Calculated properties

formula & space group & system & theory & result \\
\hline
YTiAu2Ge2 & P3m1 & - & PBEsol+SOC & DOS near E$_F$ (about ±0.2 eV) 0.600 states/eV per atom; maximum atom-resolved spin moment 0.681 Bohr magnetons; magnitude of the largest atomic orbital magnetic moment 0.006 Bohr magnetons \\
4H-SnS2 & P63mc & +1.8% shear strain between [0001] and [1-100] & r2SCAN+D3(BJ) & strain-induced change in total energy 0.222 meV atom⁻¹; shear stress τ 0.172 GPa \\